Simulation summary

Task: estimate the r2SCAN with HSE06's shift result for amorphous Si0.86Y0.14O1.93 (remark: a learned potential made the glass).
Answer: calculated Tauc gap 6.652 eV and refractive index at 633 nm 1.543

Q: What does r2SCAN with HSE06's shift give for amorphous Ti0.7Zr0.3O2 (remark: a learned potential made the glass)?
A: The calculated Tauc gap is 4.092 eV and the refractive index at 633 nm is 2.348.

Q: What does r2SCAN with HSE06's shift give for amorphous Al0.51Ge0.28Zr0.21O1.75 (remark: a learned potential made the glass)?
A: The calculated Tauc gap is 5.202 eV and the refractive index at 633 nm is 1.815.

Task: estimate the r2SCAN with HSE06's shift result for amorphous Si74Mg26 oxide (remark: a learned potential made the glass).
Answer: calculated Tauc gap 6.373 eV and refractive index at 633 nm 1.525

Q: What does r2SCAN with HSE06's shift give for amorphous zirconium hafnium lanthanum oxynitride (Hf/(Zr+Hf+La) = 0.37, La/(Zr+Hf+La) = 0.18, N/(N+O) = 0.37) (remark: a learned potential made the glass)?
A: The calculated Tauc gap is 3.350 eV and the refractive index at 633 nm is 2.418.

Task: estimate the r2SCAN with HSE06's shift result for amorphous Hf0.41Al0.24Zr0.24Si0.11O1.88 (remark: a learned potential made the glass).
Answer: calculated Tauc gap 5.502 eV and refractive index at 633 nm 1.959

Q: What does r2SCAN with HSE06's shift give for amorphous Al63Hf22Ti10La5 oxide (remark: a learned potential made the glass)?
A: The calculated Tauc gap is 4.307 eV and the refractive index at 633 nm is 1.876.

Task: estimate the r2SCAN with HSE06's shift result for amorphous Al0.45Ti0.3Hf0.25O1.77 (remark: a learned potential made the glass).
Answer: calculated Tauc gap 4.384 eV and refractive index at 633 nm 2.017

Q: What does r2SCAN with HSE06's shift give for amorphous hafnium zirconium lanthanum oxynitride (Zr/(Hf+Zr+La) = 0.18, La/(Hf+Zr+La) = 0.08, N/(N+O) = 0.37) (remark: a learned potential made the glass)?
A: The calculated Tauc gap is 3.403 eV and the refractive index at 633 nm is 2.391.

Task: estimate the r2SCAN with HSE06's shift result for amorphous Zr0.74Ta0.21La0.05O2.08 (remark: a learned potential made the glass).
Answer: calculated Tauc gap 4.875 eV and refractive index at 633 nm 2.181

Q: What does r2SCAN with HSE06's shift give for amorphous Te0.61Se0.15Sb0.14Si0.1 (remark: a learned potential made the glass; this method failed a lab check: Tauc gap, between like materials)?
A: The calculated Tauc gap is 0.720 eV.

Q: What does r2SCAN with HSE06's shift give for amorphous Al0.75Ge0.2Zr0.05O1.63 (remark: a learned potential made the glass)?
A: The calculated Tauc gap is 4.956 eV and the refractive index at 633 nm is 1.728.

Task: estimate the r2SCAN with HSE06's shift result for amorphous Al62Mg23Na15 oxide (remark: a learned potential made the glass).
Answer: calculated Tauc gap 5.096 eV and refractive index at 633 nm 1.616

Task: estimate the r2SCAN with HSE06's shift result for amorphous Si79Sr21 oxide (remark: a learned potential made the glass).
Answer: calculated Tauc gap 6.562 eV and refractive index at 633 nm 1.526

Q: What does r2SCAN with HSE06's shift give for amorphous Ti38Hf31Si25Ta6 oxide (remark: a learned potential made the glass)?
A: The calculated Tauc gap is 4.232 eV and the refractive index at 633 nm is 2.061.

Task: estimate the r2SCAN with HSE06's shift result for amorphous hafnium aluminum silicon oxynitride (Al/(Hf+Al+Si) = 0.39, Si/(Hf+Al+Si) = 0.2, N/(N+O) = 0.45) (remark: a learned potential made the glass).
Answer: calculated Tauc gap 3.932 eV and refractive index at 633 nm 2.117

Q: What does r2SCAN with HSE06's shift give for amorphous aluminum barium strontium oxynitride (Ba/(Al+Ba+Sr) = 0.12, Sr/(Al+Ba+Sr) = 0.12, N/(N+O) = 0.31) (remark: a learned potential made the glass)?
A: The calculated Tauc gap is 4.115 eV and the refractive index at 633 nm is 1.833.

Task: estimate the r2SCAN with HSE06's shift result for amorphous Si50Al24B17Mg9 oxide (remark: a learned potential made the glass).
Answer: calculated Tauc gap 6.609 eV and refractive index at 633 nm 1.534

Task: estimate the r2SCAN with HSE06's shift result for amorphous Hf51Nb31Y18 oxide (remark: a learned potential made the glass).
Answer: calculated Tauc gap 4.381 eV and refractive index at 633 nm 2.123

Task: estimate the r2SCAN with HSE06's shift result for amorphous Se0.54Ge0.33Te0.13 (remark: a learned potential made the glass; this method failed a lab check: Tauc gap, between like materials).
Answer: calculated Tauc gap 1.270 eV

Q: What does r2SCAN with HSE06's shift give for amorphous Si71Sr15Al14 oxynitride with 50% N (remark: a learned potential made the glass)?
A: The calculated Tauc gap is 4.867 eV and the refractive index at 633 nm is 1.792.

Q: What does r2SCAN with HSE06's shift give for amorphous Te0.55Si0.45 (remark: a learned potential made the glass; this method failed a lab check: Tauc gap, between like materials)?
A: The calculated Tauc gap is 1.168 eV.

Task: estimate the r2SCAN with HSE06's shift result for amorphous Si59Ge30B11 oxide (remark: a learned potential made the glass).
Answer: calculated Tauc gap 5.992 eV and refractive index at 633 nm 1.499

Task: estimate the r2SCAN with HSE06's shift result for amorphous Al0.58Si0.36Zr0.06O1.71 (remark: a learned potential made the glass).
Answer: calculated Tauc gap 5.570 eV and refractive index at 633 nm 1.630

Q: What does r2SCAN with HSE06's shift give for amorphous Ta64Hf36 oxide (remark: a learned potential made the glass)?
A: The calculated Tauc gap is 4.785 eV and the refractive index at 633 nm is 2.056.

Task: estimate the r2SCAN with HSE06's shift result for amorphous Sb38Ge23S39 (remark: a learned potential made the glass; this method failed a lab check: Tauc gap, between like materials).
Answer: calculated Tauc gap 0.621 eV

Q: What does r2SCAN with HSE06's shift give for amorphous hafnium silicon oxynitride (Si/(Hf+Si) = 0.49, N/(N+O) = 0.2) (remark: a learned potential made the glass)?
A: The calculated Tauc gap is 4.498 eV and the refractive index at 633 nm is 1.934.

Task: estimate the r2SCAN with HSE06's shift result for amorphous Ta0.92Nb0.08Ox (remark: a learned potential made the glass).
Answer: calculated Tauc gap 4.553 eV and refractive index at 633 nm 2.102

Task: estimate the r2SCAN with HSE06's shift result for amorphous Ta0.95W0.05O2.52 (remark: a learned potential made the glass).
Answer: calculated Tauc gap 4.460 eV and refractive index at 633 nm 2.129

Q: What does r2SCAN with HSE06's shift give for amorphous Si42Al40Zr18 oxide (remark: a learned potential made the glass)?
A: The calculated Tauc gap is 5.753 eV and the refractive index at 633 nm is 1.647.

Q: What does r2SCAN with HSE06's shift give for amorphous Ge0.37Ti0.32Nb0.31O2.16 (remark: a learned potential made the glass)?
A: The calculated Tauc gap is 4.432 eV and the refractive index at 633 nm is 2.014.

Task: estimate the r2SCAN with HSE06's shift result for amorphous Ba40Al35Hf25 oxide (remark: a learned potential made the glass).
Answer: calculated Tauc gap 5.376 eV and refractive index at 633 nm 1.803